DFT results

r2SCAN+rVV10 predicts that Bi4Sb2S9 (space group C2/c) has an elastic tensor component C44 of 14.7 GPa, an elastic tensor component C55 of 16.6 GPa, an elastic tensor component C66 of 9.2 GPa, an elastic tensor component C15 of 8.7 GPa, an elastic tensor component C25 of -6.2 GPa and an elastic tensor component C35 of 3.7 GPa. r2SCAN gives Pt3Hf2 (space group I4/mmm) an elastic tensor component C11 of 270 GPa, an elastic tensor component C12 of 194 GPa, an elastic tensor component C13 of 136 GPa, an elastic tensor component C33 of 341 GPa, an elastic tensor component C44 of 59.7 GPa and an elastic tensor component C66 of 115 GPa. r2SCAN gives CuAgLa2O2Te2 (space group P-4m2) an elastic tensor component C11 of 137 GPa, an elastic tensor component C12 of 45.9 GPa, an elastic tensor component C13 of 48.9 GPa, an elastic tensor component C33 of 81.6 GPa, an elastic tensor component C44 of 4.8 GPa and an elastic tensor component C66 of 38.5 GPa. r2SCAN predicts that ordered Hf0.5Zr0.5N (space group P4/mmm) has an elastic tensor component C11 of 478 GPa, an elastic tensor component C12 of 221 GPa, an elastic tensor component C13 of 119 GPa, an elastic tensor component C33 of 585 GPa, an elastic tensor component C44 of 129 GPa and an elastic tensor component C66 of 232 GPa. r2SCAN predicts that AlAu3Sr4 (space group Pmm2) has an elastic tensor component C44 of 20.0 GPa, an elastic tensor component C55 of 17.7 GPa and an elastic tensor component C66 of 20.9 GPa. r2SCAN predicts that Ca3Zn2Sn (space group Cmmm) has an elastic tensor component C11 of 76.6 GPa, an elastic tensor component C12 of 4.6 GPa, an elastic tensor component C13 of 35.3 GPa, an elastic tensor component C22 of 74.9 GPa, an elastic tensor component C23 of 31.6 GPa and an elastic tensor component C33 of 47.4 GPa. r2SCAN gives Ca3AgZn3 (space group C2/m) an elastic tensor component C44 of 25.1 GPa, an elastic tensor component C55 of 17.0 GPa, an elastic tensor component C66 of 23.1 GPa, an elastic tensor component C15 of 0.5 GPa, an elastic tensor component C25 of 3.5 GPa and an elastic tensor component C35 of 0.4 GPa. r2SCAN gives Hf2CoSi2 (space group C2/m) an elastic tensor component C46 of 0.4 GPa. r2SCAN+U gives CrMn7O16 (space group P2/m) an elastic tensor component C44 of 93.1 GPa, an elastic tensor component C55 of 93.7 GPa, an elastic tensor component C66 of 47.9 GPa, an elastic tensor component C15 of -2.0 GPa, an elastic tensor component C25 of -1.2 GPa and an elastic tensor component C35 of -1.1 GPa. r2SCAN predicts that Hf3Sc2MgN6 (space group C2/m) has an elastic tensor component C46 of 8.4 GPa. r2SCAN+U gives CoNa4TeO6 (space group P2/c) an elastic tensor component C11 of 152 GPa, an elastic tensor component C12 of 28.8 GPa, an elastic tensor component C13 of 37.4 GPa, an elastic tensor component C22 of 166 GPa, an elastic tensor component C23 of 51.5 GPa and an elastic tensor component C33 of 176 GPa. r2SCAN predicts that Ca8RhAu2 (space group C2/m) has an elastic tensor component C46 of 0.5 GPa. r2SCAN predicts that CrV3 (space group Immm) (remark: elastically unstable) has an elastic tensor component C11 of 331 GPa, an elastic tensor component C12 of 158 GPa, an elastic tensor component C13 of 146 GPa, an elastic tensor component C22 of 255 GPa, an elastic tensor component C23 of 214 GPa and an elastic tensor component C33 of 285 GPa. r2SCAN gives Y4NiGe8 (space group Pmm2) an elastic tensor component C11 of 181 GPa, an elastic tensor component C12 of 41.1 GPa, an elastic tensor component C13 of 55.1 GPa, an elastic tensor component C22 of 151 GPa, an elastic tensor component C23 of 63.9 GPa and an elastic tensor component C33 of 109 GPa. r2SCAN gives Pd5As (space group C2/m) an elastic tensor component C46 of 12.1 GPa. r2SCAN+rVV10 predicts that C10H8CuN2O6PV (space group P-1) has an elastic tensor component C24 of 3.2 GPa, an elastic tensor component C25 of -4.6 GPa, an elastic tensor component C26 of -5.3 GPa, an elastic tensor component C34 of 3.3 GPa, an elastic tensor component C35 of 8.6 GPa and an elastic tensor component C36 of 0.2 GPa. r2SCAN gives MnB (space group I41/amd) an elastic tensor component C11 of 468 GPa, an elastic tensor component C12 of 146 GPa, an elastic tensor component C13 of 123 GPa, an elastic tensor component C33 of 532 GPa, an elastic tensor component C44 of 206 GPa and an elastic tensor component C66 of 233 GPa. r2SCAN gives ordered LaPtSb0.5P0.5 (space group P3m1) an elastic tensor component C11 of 182 GPa, an elastic tensor component C12 of 108 GPa, an elastic tensor component C13 of 69.0 GPa, an elastic tensor component C33 of 121 GPa, an elastic tensor component C44 of 38.2 GPa and an elastic tensor component C14 of 2.3 GPa. r2SCAN gives CuRuTi4 (space group P4/mmm) an elastic tensor component C11 of 284 GPa, an elastic tensor component C12 of 81.5 GPa, an elastic tensor component C13 of 110 GPa, an elastic tensor component C33 of 195 GPa, an elastic tensor component C44 of 83.4 GPa and an elastic tensor component C66 of 60.1 GPa. r2SCAN predicts that Zr3Sn (space group Cmcm) has an elastic tensor component C44 of 35.4 GPa, an elastic tensor component C55 of 64.9 GPa and an elastic tensor component C66 of 40.9 GPa. r2SCAN+rVV10 gives SnLa2Te (space group R-3m) an elastic tensor component C11 of 85.6 GPa, an elastic tensor component C12 of 29.1 GPa, an elastic tensor component C13 of 39.0 GPa, an elastic tensor component C33 of 73.9 GPa, an elastic tensor component C44 of 43.9 GPa and an elastic tensor component C14 of 18.4 GPa. r2SCAN+U gives MnNi3Mg3O8 (space group R-3m) an elastic tensor component C11 of 312 GPa, an elastic tensor component C12 of 104 GPa, an elastic tensor component C13 of 93.2 GPa, an elastic tensor component C33 of 305 GPa, an elastic tensor component C44 of 103 GPa and an elastic tensor component C14 of 2.4 GPa. r2SCAN+U predicts that CrW3P6O24 (space group P1) has an elastic tensor component C11 of 126 GPa, an elastic tensor component C12 of 20.6 GPa, an elastic tensor component C13 of 49.6 GPa, an elastic tensor component C22 of 122 GPa, an elastic tensor component C23 of 47.9 GPa and an elastic tensor component C33 of 74.5 GPa. r2SCAN+U predicts that VTi2O6 (space group Pnnm) has an elastic tensor component C11 of 181 GPa, an elastic tensor component C12 of 87.9 GPa, an elastic tensor component C13 of 127 GPa, an elastic tensor component C22 of 381 GPa, an elastic tensor component C23 of 113 GPa and an elastic tensor component C33 of 311 GPa. r2SCAN predicts that BeZnSi2N4 (space group I-4) has an elastic tensor component C11 of 350 GPa, an elastic tensor component C12 of 145 GPa, an elastic tensor component C13 of 167 GPa, an elastic tensor component C33 of 364 GPa, an elastic tensor component C44 of 209 GPa and an elastic tensor component C66 of 190 GPa. r2SCAN predicts that Zn3Ho (space group Pnma) has an elastic tensor component C44 of 46.1 GPa, an elastic tensor component C55 of 49.5 GPa and an elastic tensor component C66 of 64.6 GPa. r2SCAN predicts that ordered ZrGa0.5Al1.5 (space group R-3m) has an elastic tensor component C11 of 258 GPa, an elastic tensor component C12 of 54.0 GPa, an elastic tensor component C13 of 56.0 GPa, an elastic tensor component C33 of 253 GPa, an elastic tensor component C44 of 102 GPa and an elastic tensor component C14 of -4.1 GPa. r2SCAN gives In2Pd4YSr (space group P-6m2) an elastic tensor component C11 of 138 GPa, an elastic tensor component C12 of 74.5 GPa, an elastic tensor component C13 of 42.9 GPa, an elastic tensor component C33 of 84.2 GPa and an elastic tensor component C44 of 26.6 GPa. r2SCAN gives Al2GaIr2NiTi3 (space group Amm2) an elastic tensor component C11 of 278 GPa, an elastic tensor component C12 of 125 GPa, an elastic tensor component C13 of 118 GPa, an elastic tensor component C22 of 314 GPa, an elastic tensor component C23 of 142 GPa and an elastic tensor component C33 of 314 GPa. r2SCAN gives V8Nb3Hf (space group P3m1) an elastic tensor component C11 of 218 GPa, an elastic tensor component C12 of 175 GPa, an elastic tensor component C13 of 159 GPa, an elastic tensor component C33 of 236 GPa, an elastic tensor component C44 of 21.0 GPa and an elastic tensor component C14 of -0.4 GPa. r2SCAN+rVV10 gives C4H12F3FeN2O4S (space group P-1) an elastic tensor component C24 of 1.2 GPa, an elastic tensor component C25 of -0.2 GPa, an elastic tensor component C26 of 0.4 GPa, an elastic tensor component C34 of 1.4 GPa, an elastic tensor component C35 of 1.2 GPa and an elastic tensor component C36 of 3.2 GPa. r2SCAN predicts that GaPtMgCa (space group C2/m) has an elastic tensor component C46 of 11.1 GPa.